At the r2SCAN+D3(BJ)-ATM level, C18H18Br2N2O2 [P-1] (at 2 GPa) (remark: doubtful) shows an electron effective mass m* of 2.92 m_e.
At the PBEsol level, Mn2CoZnC [P4/mmm, No. 123] shows a stiffness matrix element C13 of 105.0 GPa, a stiffness matrix element C33 of 442.7 GPa, a stiffness matrix element C44 of 84.41 GPa, a maximum site-projected spin moment of 2.180 μB, a magnetocrystalline anisotropy energy (positive for an easy axis) of 0.313 meV/atom and a K_u of 4.685 MJ/m³.
According to rev-vdW-DF2, TiSe5 [Cmcm, No. 63] has an incompressibility of 30 GPa.
According to PET-MAD-S 1.6 (machine-learned potential), HgAt2 [I-42d] has an enthalpy of formation of -0.4 eV per atom.
At the SOGGA level, TaRh6Au2 [Immm, No. 71] shows an enthalpy of formation of -0.2 eV per atom.
At the PET-MAD-S 1.6 (machine-learned potential) level, Y3Te2S2 [C2/m, No. 12] shows an enthalpy of formation of -2.0 eV per atom.
At the PET-OMat-S (machine-learned potential) level, Ag2CoNiAl4 [P4mm, No. 99] shows an enthalpy of formation of -0.3 eV per atom.
According to HSE06, ordered Ga0.75Al0.125In0.125As0.875Sb0.125 [Cm, No. 8] (-1% [001] uniaxial strain) has a theoretical smallest direct gap of 1.112 eV.
At the r2SCAN+D3(BJ) level, W3ReS8 [P-6m2] shows a D(E) averaged from about 0.4 eV below to about 0.4 eV above E_F of 0.264 states/eV per atom.
According to r2SCAN+rVV10, W2MoVTe8 [P3m1, No. 156] (+0.75% (0001) biaxial strain) has a maximum site-projected spin moment of 1.235 μB, an E(ε) − E(0) of 1.299 meV/atom and an average in-plane stress (tensile positive) of 1.073 GPa.
At the r2SCAN level, SrMg6Al2 [P4/mmm, No. 123] (+0.75% (001) biaxial strain) shows a theoretical band-gap energy of 0.0 eV.
At the PBEsol+DMFT level, MnRhPd6 [Fmmm, No. 69] shows a long-time d-shell moment in the paramagnet (maximum over sites) of 4.077 μB and a maximum short-time (τ = 0) d-shell moment of 4.159 μB.
According to PBEsol, Zr4InBi [Cmmm, No. 65] (+3% (100) biaxial strain) has a D(E) averaged from about 0.2 eV below to about 0.2 eV above E_F of 0.759 states/eV per atom, an E(ε) − E(0) of 21.04 meV/atom and an average in-plane stress (tensile positive) of 4.779 GPa.
At the v2-sregTM level, PuGa [Pm-3m, No. 221] shows a theoretical band-gap energy of 0.0 eV.
At the HSE06 level, Na2BaSrB2O6 [Cm] (+1% biaxial strain in the (100) plane) shows a unit-cell parameter a of 9.327 angstrom, a b lattice parameter of 5.541 angstrom, a unit-cell parameter c of 6.222 angstrom, a crystallographic density D_x of 4.084 g cm⁻³, a mean NN distance of 1.753 angstrom and a min. Ba–1NN distance of 2.709 angstrom.
At the B3LYP level, Mg2BO3F [R-3c, No. 167] shows an incompressibility of 78 GPa.